When the largely disordered NiSc/amorphous ZrO₂ interface is calculated with r2SCAN with HSE06 band edges (remark: a learned potential made the glass; doubtful), the φ_Bp is 4.231 eV. When the largely disordered Y₃Ru/amorphous ZrO₂ interface, with 2 O/nm² at the interface is calculated with r2SCAN with HSE06 band edges (remark: a learned potential made the glass; doubtful), the φ_Bp is 4.376 eV.